Computed values

Task: estimate the EV93 result for Al2SbAs (space group P-421m) (superlattice with a 2 + 2 repeat).
Answer: extinction coefficient at 193 nm 2.437 and long-wavelength refractive index (mean over directions) 3.061

Task: estimate the PBEsol result for Sc2AlGaN4 (space group Pm) (1 + 1 superlattice).
Answer: extinction coefficient at 193 nm 1.904 and long-wavelength refractive index (mean over directions) 2.491

Q: What does PBEsol give for SrCaTi2O6 (space group P4/mmm) (1 + 1 superlattice) (remark: doubtful: two programs disagree under PBEsol)?
A: The extinction coefficient at 193 nm is 0.941.

Task: estimate the PBEsol result for Ag5Pd5Sn2 (space group Pmmm) (1 + 1 superlattice).
Answer: extinction coefficient at 193 nm 1.620

Task: estimate the PBEsol result for ZnCdC2N4 (space group P-3m1) (superlattice with a 3 + 3 repeat).
Answer: extinction coefficient at 193 nm 1.359, long-wavelength refractive index (mean over directions) 2.182 and birefringence (extraordinary less ordinary index) 0.798

Q: What does PBEsol give for Cu2ScAlO4 (copper scandium aluminum oxide) (space group R-3m) (superlattice with a 1 + 1 repeat)?
A: The extinction coefficient at 193 nm is 0.917 and the long-wavelength refractive index (mean over directions) is 2.430.